Computed values

LDA on r2SCAN geometries predicts that shear displacement of 1/3[1̄21̄0] across the (101̄0) slip plane in Ru (P6₃/mmc, #194) (remark: not checked against measurements) has an unstable stacking fault energy γ_usf with in-plane relaxation also allowed of 1272 mJ/m². LDA on r2SCAN geometries gives shear displacement of 1/6[112̄] across the (111) slip plane in Pd (Fm3̄m, #225) (remark: not checked against measurements) a γus (normal relaxation only) of 271 mJ/m² and a generalised stacking fault energy at complete slip, with relaxation restricted to the normal direction of 181 mJ/m². HSE06 on r2SCAN geometries predicts that shear displacement of 1/3[11̄00] across the (0001) slip plane in SiC (P6₃mc, #186) (6H stacking, cut between the closely spaced atomic planes (glide set), compressed by 3% along the plane normal, with the work term for that stress held constant) (remark: not checked against measurements) has a γus (normal relaxation only) of 3393 mJ/m² and a generalised stacking fault energy at complete slip, with relaxation restricted to the normal direction of 2.3 mJ/m². r²SCAN gives shear displacement of 1/3[1̄21̄0] across the (101̄0) slip plane in AlN (P6₃mc, #186) (slip between atomic layers 1.78 Å apart, 2% in-plane biaxial tension) (remark: not checked against measurements) a γus (normal relaxation only) of 2990 mJ/m², a normalised shear displacement at the peak of the γ-line, out-of-plane relaxation only of 0.5 and a τ_max (relaxed only along the normal) of 30.45 GPa.